Calculated properties

When Pd9Ti5P7 [Amm2] is calculated with r²SCAN, the mean Bader charge (Ti) is 1.53 e, the mean Bader charge (Pd) is -0.25 e and the mean Bader charge (P) is -0.77 e.

When Fe8CrSc3 [R3m] is calculated with r²SCAN, the site moments (Cr) is -3.69 μB.